DFT results

When an O atom (bonded to 1 In, 1 Ga and 2 Zn; 2.97 Å from the defect) at an O vacancy (charge 0; the missing O was bonded to 1 In and 2 Zn; nearest metals Zn at 1.9 Å, In at 1.9 Å, Zn at 2.3 Å, Ga at 2.8 Å and Ga at 3.0 Å) in InGaZnO4 (amorphous) is calculated with r2SCAN (remark: such values missed their lab check; a learned potential made the glass), the quadrupole coupling C_Q of ¹⁷O is -2.84 MHz and the field-gradient asymmetry η is 0.70.